First-principles data

With PET-MAD-S 1.6 (machine-learned potential), we obtain for a neutral N interstitial in NbPt12Zn3 (P4/mmm) (32-atom cell, from the pure elements) a formation energy of 2.24 eV. Calculations on Sc3Pd2AlGa3 (P-6) with SevenNet-0 (machine-learned potential) yield a formation energy of -0.75 eV per atom.